MnO(OH) (space group P1) was studied in r2SCAN+U+rVV10 (remark: the magnetic order is undecided), where its magnetic moment per atom equals 1.00 μ_B/atom.
Within r²SCAN, LiLaAs (space group #194) is found to have a magnetic moment per atom of 0.23 μ_B/atom.
SrGdH4 (space group P4/mmm) was studied in r²SCAN (remark: the magnetic order is undecided), where its magnetic moment per atom equals 0.00 μ_B/atom.
Within r²SCAN, Ba2RhIr2B2 (space group #12) is found to have a magnetic moment per atom of 0.00 μ_B/atom.
Within GGA-PBE, TbPtSn (space group #189) (remark: 4f moments left out) is found to have a magnetic moment per atom of 0.00 μ_B/atom.
Within rev-vdW-DF2, titanium tribromide (TiBr3) (space group #221) is found to have a magnetic moment per atom of 0.25 μ_B/atom.
BiAl2SbO6 (space group P63) was studied in r2SCAN+rVV10, where its magnetic moment per atom equals 0.00 μ_B/atom.
Within r2SCAN+rVV10, Cs3TlBr6 (space group R-3c) is found to have a magnetic moment per atom of 0.00 μ_B/atom.